ordered Ga0.5Al0.5S (P3m1); rev-vdW-DF2; magnetic moment per atom 0.00 Bohr magnetons per atom
PPt3Sr (P4/nmm); r2SCAN+rVV10; magnetic moment per atom 0.00 Bohr magnetons per atom
AtF2ISr2 (P4mm); r2SCAN+rVV10; magnetic moment per atom 0.00 Bohr magnetons per atom
ThZr3 (Pm-3m); r2SCAN+rVV10; magnetic moment per atom 0.00 Bohr magnetons per atom
CaSe2Y (R-3m); r²SCAN; magnetic moment per atom 0.00 Bohr magnetons per atom
BiO4Ta (P2/c); r²SCAN; magnetic moment per atom 0.00 Bohr magnetons per atom
Ga2I4Sr (I4/mmm); r2SCAN+rVV10; magnetic moment per atom 0.00 Bohr magnetons per atom
F7H2N (Cmm2); r2SCAN+rVV10; magnetic moment per atom 0.00 Bohr magnetons per atom
PtBeZn (P4/nmm); r²SCAN; magnetic moment per atom 0.00 Bohr magnetons per atom
LiInSe2 (Pna21); r²SCAN; magnetic moment per atom 0.00 Bohr magnetons per atom
RuSc2Zn (Fm-3m); r²SCAN; magnetic moment per atom 0.00 Bohr magnetons per atom
GeSbCl (Pnnm); r2SCAN+D4; magnetic moment per atom 0.00 Bohr magnetons per atom
Na5Bi2H (Immm); r²SCAN; magnetic moment per atom 0.00 Bohr magnetons per atom
As3Sn4 (R-3m); r2SCAN+rVV10; magnetic moment per atom 0.00 Bohr magnetons per atom
HfGeO4 (I41/a); r2SCAN+rVV10; magnetic moment per atom 0.00 Bohr magnetons per atom
ILu2P (R-3m); r²SCAN; magnetic moment per atom 0.00 Bohr magnetons per atom
B2O6S (Fdd2); r2SCAN+rVV10; magnetic moment per atom 0.00 Bohr magnetons per atom
Cu3P (Pm-3m); r²SCAN; magnetic moment per atom 0.00 Bohr magnetons per atom
rock-salt LaSb (Fm-3m); PBEsol; magnetic moment per atom 0.00 Bohr magnetons per atom
CsBiBr4 (P4/nbm); r2SCAN+rVV10; magnetic moment per atom 0.00 Bohr magnetons per atom
RbNaSe2 (P63/mmc); r2SCAN+rVV10; magnetic moment per atom 0.00 Bohr magnetons per atom
Al5NiSc (P4/mmm); r²SCAN; magnetic moment per atom 0.00 Bohr magnetons per atom
CaIn5N2 (R-3m); r2SCAN+rVV10; magnetic moment per atom 0.00 Bohr magnetons per atom
AlH6LiRb2 (P-3m1); r2SCAN+rVV10; magnetic moment per atom 0.00 Bohr magnetons per atom
AgCsHfS3 (Cmcm); r2SCAN+rVV10; magnetic moment per atom 0.00 Bohr magnetons per atom
CFN2Sc (C2/m); HSE06; magnetic moment per atom 0.00 Bohr magnetons per atom
BeO6P2 (I41/a); r2SCAN+rVV10; magnetic moment per atom 0.00 Bohr magnetons per atom
CdRh2Sn (Fm-3m); PBEsol; magnetic moment per atom 0.00 Bohr magnetons per atom
AlSc2Si3 (Amm2); PBEsol; magnetic moment per atom 0.00 Bohr magnetons per atom
Ra3Pd2AgHg3 (P-62m); r²SCAN; magnetic moment per atom 0.00 Bohr magnetons per atom
BaNaSb6 (Fm-3m); PBEsol; magnetic moment per atom 0.00 Bohr magnetons per atom
BiPbPd2 (P-6m2); r²SCAN; magnetic moment per atom 0.00 Bohr magnetons per atom